DFT (r2SCAN) run on Y2Ir6B (space group Fm-3m) finished: density of states within about 0.2 eV of the Fermi level = 0.427 states/eV per atom